Calculated properties

lanthanum copper antimonide LaCuSb2 (P4/nmm), partner: Mg(0001), face: (0 0 1)
functional: r2SCAN+rVV10
work of adhesion to Mg(0001) (r2SCAN+rVV10): 1.32 J/m²
wetting ratio with the magnesium (0001) surface calculated using r2SCAN with the rVV10 van der Waals correction: 0.932

Hf2TcIn intermetallic (P4/mmm)
functional: r2SCAN+rVV10
work of adhesion to Mg(0001) (r2SCAN+rVV10): 1.73 J/m²

zirconium boride Zr2B (R-3m)
functional: r2SCAN+rVV10
work of adhesion to Mg(0001) (r2SCAN+rVV10): 2.72 J/m²
wetting ratio with the magnesium (0001) surface calculated using r2SCAN with the rVV10 van der Waals correction: 1.922

MAB phase manganese aluminum boride (Cmmm)
functional: r2SCAN+rVV10
work of adhesion to Mg(0001) (r2SCAN+rVV10): 2.24 J/m²
γ_int with Mg(0001) (r²SCAN+rVV10): 0.61 J/m²
wetting ratio with the magnesium (0001) surface calculated using r2SCAN with the rVV10 van der Waals correction: 1.584

Hf2NiGa3 intermetallic (Cm)
functional: r2SCAN+rVV10
work of adhesion to Mg(0001) (r2SCAN+rVV10): 2.20 J/m²
wetting ratio with the magnesium (0001) surface calculated using r2SCAN with the rVV10 van der Waals correction: 1.551

Hf2NiAl3 intermetallic (R-3m)
functional: r2SCAN+rVV10
work of adhesion to Mg(0001) (r2SCAN+rVV10): 2.29 J/m²

Zr2Ge2SbTe (P4mm), partner: Mg(0001), face: (0 0 1)
functional: r2SCAN+rVV10
work of adhesion to Mg(0001) (r2SCAN+rVV10): 1.80 J/m²
wetting ratio with the magnesium (0001) surface calculated using r2SCAN with the rVV10 van der Waals correction: 1.268

zirconium nitride Zr6N (P-31m)
functional: r2SCAN+rVV10
work of adhesion to Mg(0001) (r2SCAN+rVV10): 2.64 J/m²